First-principles data

With r2SCAN, we obtain for Ba3Sc2O5Se [P4/mmm] (at 600 K) a median heat-carrier MFP of 3.2 nm, a v_median of heat-carrying phonons of 2.5 km/s and a median τ of heat-carrying phonons of 2.3 ps.